formula  system  theory  calculated minimum direct energy gap [eV]
SnSe2  sheet, +3% biaxial strain in its plane  PW91  1.148